Simulation summary

aluminum arsenide (AlAs) was studied in PBEsol, where its on-site IFC of Al (isotropic) equals 9.6 eV/Å².
Within r2SCAN, Al on Hf's site in monoclinic HfO2 [P21/c] (charge -1) is found to have an Al self-force constant along the softest principal axis of 10.1 eV/Å², an on-site force constant of Al along the intermediate principal axis of 11.8 eV/Å² and a largest eigenvalue of the on-site force-constant matrix of Al of 16.6 eV/Å².